Q: What does ωB97M-V//ωB97X-D3(BJ) give for the gas-phase dissociation GeCl2(OEt)⁻ → GeCl(OEt)⁻ + Cl (remark: not checked against measurements)?
A: The ΔE_diss(0 K) is 4.58 eV.

Task: estimate the ωB97M-V//ωB97X-D3(BJ) result for the gas-phase dissociation ZnEt(nBu)⁺ → ZnEt⁺ + nBu (remark: not checked against measurements).
Answer: ΔE_diss(0 K) 1.78 eV

Task: estimate the ωB97M-V//ωB97X-D3(BJ) result for Cl⁻ formation from gas-phase AlCl(NH2)⁻ by neutral loss of Al(NH2) (remark: not checked against measurements).
Answer: ΔE_diss(0 K) 1.37 eV

Task: estimate the ωB97M-V//ωB97X-D3(BJ) result for Br⁻ formation from gas-phase TaClBr4⁻ by neutral loss of TaClBr3 (remark: not checked against measurements).
Answer: ΔE_diss(0 K) 2.39 eV